DFT results

We ran r²SCAN on a (101) surface slab of Ti₃TaMn₂ (about 11 Å thick (on the ordered crystal's own axes), with Re for the outermost Mn) and found that its D(E) averaged from about 0.2 eV below to about 0.2 eV above E_F is 0.822 states/eV per atom.
We ran vdW-DF3-opt2 on Sc₂NiAl₄Si₂ (001) (I4/mmm) (9.3 Å film) and found that its D(E) averaged from about 0.2 eV below to about 0.2 eV above E_F is 0.671 states/eV per atom.
We ran GGA-PBEsol on Hf5Zn3 (P4/mmm) and found that its D(E) averaged from about 0.2 eV below to about 0.2 eV above E_F is 0.659 states/eV per atom, its G_VRH is 53.41 GPa, its modulus of elasticity (Hill average) is 139.7 GPa, its C11 is 179.5 GPa, its C12 is 75.57 GPa and its C13 is 108.8 GPa.
When MnCo₂Ga₃ (P4/mmm) is calculated with HSE, the D(E) averaged from about 0.2 eV below to about 0.2 eV above E_F is 0.213 states/eV per atom, the spin polarization around the Fermi energy is -22.51 % and the largest atomic spin magnetic moment is 3.383 μ_B.
When the (10-10) surface of Ti2TaZn6 (P6/mmm) (18.9 Å film) is calculated with optPBE-vdW, the D(E) averaged from about 0.2 eV below to about 0.2 eV above E_F is 0.926 states/eV per atom.
When ScNi₂Ga (110) (Fm3̄m) (10.5 Å film) is calculated with r²SCAN, the D(E) averaged from about 0.2 eV below to about 0.2 eV above E_F is 0.658 states/eV per atom.
When CaLa₂Pd (001) (Pnma) (9.6 Å film) is calculated with HSE, the D(E) averaged from about 0.2 eV below to about 0.2 eV above E_F is 0.977 states/eV per atom.
When the (10-10) surface of Sr5Mg (P-62m) (12.1 Å film) is calculated with HSE (remark: doubtful), the D(E) averaged from about 0.2 eV below to about 0.2 eV above E_F is 0.756 states/eV per atom.
When the (100) surface of LaNiAgSi2 (P4/nmm) (4.2 Å film) is calculated with HISS (remark: doubtful), the D(E) averaged from about 0.2 eV below to about 0.2 eV above E_F is 0.326 states/eV per atom.
We ran HSE on YCuP (P6̄m2) and found that its D(E) averaged from about 0.2 eV below to about 0.2 eV above E_F is 0.369 states/eV per atom and its Fermi-surface average of v_F is 5.382 10⁵ m/s.
We ran HSE on Nb₅IrRh₄ (101) (P4/mmm) (8.4 Å film) (remark: doubtful) and found that its D(E) averaged from about 0.2 eV below to about 0.2 eV above E_F is 0.605 states/eV per atom.
We ran GGA-PBEsol on Pt₃CuAl₂ (110) (P4/mmm) (4.0 Å film) (remark: doubtful) and found that its D(E) averaged from about 0.2 eV below to about 0.2 eV above E_F is 0.360 states/eV per atom.
When L12 Ag₃In (311) (7.5 Å film) is calculated with WC (remark: doubtful), the D(E) averaged from about 0.2 eV below to about 0.2 eV above E_F is 0.370 states/eV per atom.
When Ba3In2Ge4 (C2/m) is calculated with GGA-PBEsol, the D(E) averaged from about 0.2 eV below to about 0.2 eV above E_F is 0.158 states/eV per atom, the G_VRH is 26.31 GPa, the modulus of elasticity (Hill average) is 65.84 GPa, the polycrystalline Poisson's ratio ν (Hill average) is 0.251, the speed of sound (longitudinal, polycrystalline) is 3.596 km s⁻¹ and the transverse elastic wave velocity in the polycrystal is 2.073 km s⁻¹.
We ran r2SCAN+SOC on the (100) surface of BaMg2Ga6 (Immm) (6.5 Å film) and found that its D(E) averaged from about 0.2 eV below to about 0.2 eV above E_F is 0.491 states/eV per atom.
When TmZnSn₂ (P4/nmm) is calculated with PBEsol+U, the D(E) averaged from about 0.2 eV below to about 0.2 eV above E_F is 0.447 states/eV per atom, the spin polarization around the Fermi energy is -5.30 % and the largest atomic spin magnetic moment is 1.056 μ_B.
We ran GGA-PBEsol on LaIrRhSb₂ (100) (P4/nmm) (4.6 Å film) and found that its D(E) averaged from about 0.2 eV below to about 0.2 eV above E_F is 0.412 states/eV per atom.
When Ni₂AuAgSn₄ (C2/m) is calculated with HSE, the D(E) averaged from about 0.2 eV below to about 0.2 eV above E_F is 0.327 states/eV per atom.
When Ag₅Cu (112̄0) (P3̄m1) (8.5 Å film) is calculated with LDA (remark: doubtful), the D(E) averaged from about 0.2 eV below to about 0.2 eV above E_F is 0.217 states/eV per atom.
We ran r²SCAN on a (100) film of La2Pd2Sn (about 12 Å thick (on the ordered crystal's own axes), with Lu for the outermost La) and found that its D(E) averaged from about 0.2 eV below to about 0.2 eV above E_F is 0.436 states/eV per atom.
When Mg₄RhAu₂Ag (112̄0) (R3̄m) (11.3 Å film) is calculated with r²SCAN, the D(E) averaged from about 0.2 eV below to about 0.2 eV above E_F is 0.365 states/eV per atom.
We ran optB88-vdW on the (101) surface of WCo3Al2 (P4/mmm) (5.3 Å film) and found that its D(E) averaged from about 0.2 eV below to about 0.2 eV above E_F is 0.926 states/eV per atom.
We ran HSE12s on the (101) surface of CaCu4Zn2 (I4/mmm) (3.9 Å film) (remark: doubtful: the k-mesh, or the interpolation on it, may be too coarse) and found that its D(E) averaged from about 0.2 eV below to about 0.2 eV above E_F is 0.300 states/eV per atom.
When CaPtCuGa₂ (100) (P4/nmm) (6.4 Å film) is calculated with SG4 (remark: doubtful), the D(E) averaged from about 0.2 eV below to about 0.2 eV above E_F is 0.389 states/eV per atom.